DFT results

According to r2SCAN, Ti deposited on AlSb(110) has an interface energy of 0.0741 J/m².
At the r2SCAN+rVV10 with HSE06 band edges level, WSi2N4 on ZnPS3 (remark: this method failed a lab check: barrier for holes) shows a hole barrier from the lower sheet into the upper of -1.08 eV.
According to r2SCAN+rVV10 with HSE06 band edges, ML ZrS<sub>3</sub> contacted by Ir(100) (remark: the sheet didn't stay whole; this method failed a lab check: a barrier's change between two contacts, against spectra) has an electron barrier of 0.306 eV and a hole barrier of 1.72 eV.
According to r2SCAN+rVV10, Ti<sub>2</sub>AlC(0001) deposited on AlAs(110), lattice match 3 has a shortest distance across of 2.53 Å and an interface dipole of 0.415 eV.
At the r2SCAN+rVV10 with HSE06 band edges level, the PbF<sub>4</sub>(001)/Zr<sub>2</sub>N<sub>2</sub>S(0001) heterojunction shows a valence offset (film less substrate) of -3.24 eV and a conduction offset (film less substrate) of -0.919 eV.
At the r2SCAN+rVV10 level, Cu(111) on ZrO2(210) (polar orthorhombic hafnia structure) shows a spacing of 1.79 Å.
At the r2SCAN level, Mn<sub>3</sub>FeCo<sub>4</sub> (space group P4/mmm) shows a density of 8.25 g/cm³, an energy above competing phases of 48 meV/atom, a cohesive energy of 4.31 eV/atom and a states at Fermi level of 0.64 per eV per atom.
At the r2SCAN+rVV10 with HSE06 band edges level, the YCuO<sub>2</sub>(11-20)/PrOBr(001) heterojunction (remark: 4f levels left out) shows a valence offset (film less substrate) of 3.04 eV and a conduction offset (film less substrate) of 1.59 eV.